DFT results

Q: What does GGA-PBEsol give for LiHF2 (R-3m) (remark: doubtful: two programs disagree under PBEsol)?
A: The total (electronic + ionic) dielectric constant is 8.4.

Task: estimate the r²SCAN result for wurtzite MgSe ((11-20)-plane biaxial strain: +0.75%).
Answer: total (electronic + ionic) dielectric constant 6.8

Q: What does GGA-PBEsol give for Mg2GeO4 (Cmc21) (using the Mg2SiO4 cell parameters)?
A: The total (electronic + ionic) dielectric constant is 14.2.

Task: estimate the r²SCAN result for Li2ZnSiS4 (Pmn21).
Answer: total (electronic + ionic) dielectric constant 7.0

Task: estimate the GGA-PBEsol result for CaIn2SnO6 (R3) (-0.75% biaxial strain in the (10-10) plane).
Answer: total (electronic + ionic) dielectric constant 12.1

Task: estimate the r²SCAN result for Cs2BiOF5 (I4mm) (on the lattice of Cs2VOF5).
Answer: total (electronic + ionic) dielectric constant 5.0

Task: estimate the GGA-PBEsol result for SbInS3 (R3c) (remark: doubtful).
Answer: total (electronic + ionic) dielectric constant 35.5

Q: What does GGA-PBEsol give for scheelite-type ScVO4 ((001)-plane biaxial strain: -1.5%)?
A: The total (electronic + ionic) dielectric constant is 21.6.

Q: What does r2SCAN+D3(BJ) give for CsLi2Sb (Pmmn) (remark: doubtful)?
A: The total (electronic + ionic) dielectric constant is 10.1.

Task: estimate the r²SCAN result for CsGaH4 (F-43m).
Answer: total (electronic + ionic) dielectric constant 5.1

Q: What does GGA-PBEsol give for Mg3SeS2 (Cmcm)?
A: The total (electronic + ionic) dielectric constant is 14.6.

Q: What does GGA-PBEsol give for In3AlO6 (P-6m2)?
A: The total (electronic + ionic) dielectric constant is 19.0.